Simulation summary

compound; system; functional; remark; result
Mo((CH3)3CN)Cl adsorbed on Mo(110); -; rev-vdW-DF2; -; "q_ads (Bader) -1.05 e; ΔWF on adsorption, 1.12 nm² per adsorbate -0.95 eV; top harmonic vibrational frequency of the adsorbed species 3003 1/cm"
single interstitial Ag atom in a-SiO₂; q = 0 e, averaged over the simulation cells; DD-PBE0 on r²SCAN geometries; "not checked against measurements; a learned potential made the glass"; diffusion barrier for 10 Å of travel starting at the global-minimum site 0.96 eV
gaseous ZnEtCl; name: chloro(ethyl)zinc; binary-encounter-Bethe (BEB) theory on Hartree-Fock orbitals with an ωB97M-V threshold; not checked against measurements; "total cross section for ionization by electron impact at 12 eV 0.254 Å²; total cross section for ionization by electron impact at 15 eV 1.49 Å²; total cross section for ionization by electron impact at 20 eV 4.07 Å²; total cross section for ionization by electron impact at 30 eV 7.62 Å²; total cross section for ionization by electron impact at 50 eV 10.6 Å²; total cross section for ionization by electron impact at 70 eV 11.3 Å²"
Ir(111) with a terrace O coverage of 1.0 nm⁻²; etch step *Ir + *O → IrO(g) (the Ir is an adatom, and takes O from the terrace), 1.02 nm² surface cell; r²SCAN+rVV10; the open-shell product is less sure; ZPVE correction to the reaction energy to the isolated products -0.03 eV
rutile GeO₂; interstitial H (Hᵢ); DD-RSH-CAM; -; nearest-neighbour H–O distance, charge state +1 0.96 Å
gaseous InHBr2⁻; doublet, anion of: dibromohydridoindium; ωB97X-D3(BJ); -; "r(In-H) 1.774 Å; indium–bromine distance (centre to ligand) 2.599 Å; Br–In–Br valence angle 105 degrees; angle Br-In-H 107 degrees"
the gas-phase dissociative electron attachment e⁻ + In(SiH3)3 → In(SiH3)2⁻ + SiH3; -; CCSD(T)//ωB97X-D3(BJ); not checked against measurements; thermodynamic threshold energy at 0 K 0.54 eV
non-crystalline HfO₂; one Kr atom, at the bottleneck found in one amorphous cell, encircled by 6 Hf and 6 O atoms, centered 0.51 Å from the closest unperturbed network atom, Kr and Hf making the closest contact at 2.55 Å; r²SCAN+rVV10; "a learned potential made the glass; bonds of the glass change; one of the path's saddles is unconfirmed, so the barrier may be too low; a lower path may be missing"; "hop length 1.8 Å; maximum host-atom displacement between the endpoints of the migration step 2.8 Å; single-hop migration barrier from the shallower site (coarser settings) 1.91 eV; saddle-point energy of that single hop relative to its lower-energy endpoint (lower-precision settings) 2.18 eV"
atomic H adsorbed on bare monoclinic ZrO₂(1̄11); 0.75/nm² coverage; HSE06-D3//r²SCAN+rVV10; "not checked against measurements; the program warned about an electronic state; a self-trapped state could be lower; the gap nearly closes, so it's sensitive to the cell and method"; "adsorption energy, defined as E(adsorbate/surface) − E(surface) − E(free adsorbate) -1.10 eV; Ead referenced to 0.5 H₂ 1.16 eV"
gaseous Hf(SH); name: (sulfanyl)hafnium; CCSD(T)//ωB97X-D3(BJ); "not checked against measurements; the neutral has a lower form"; "VIE 6.83 eV; IE_ad 6.75 eV; EA_v 0.55 eV; adiabatic EA with rearrangement of the anion 2.94 eV"
substrate-free Hf₀.₅Zr₀.₅O₂ film with a thickness of 8 cation layers, cut parallel to the (101) plane of the polar Pca21 crystal; polar axis c, Hf and Zr in alternate planes, at +3% biaxial strain, with 1 × (OH⁻ added on the positive face and H⁺ added on the negative face) per 39 Å² cell; r²SCAN+rVV10; not checked against measurements; "mean nearest-neighbor cation–anion distance in cation layer 7 from the polarization's positive face 2.153 Å; mean nearest-neighbor cation–anion distance in cation layer 8 from the polarization's positive face 2.069 Å"
HfCp(NMe2)3 adsorbed on bare θ-TaN(0001), ending in Ta; non-dissociative adsorption, θ = 1.12 nm⁻²; vdW-DF2; the surface is metastable, as it has a lower form; closest bonding distance of adsorbate N to surface Ta 2.41 Å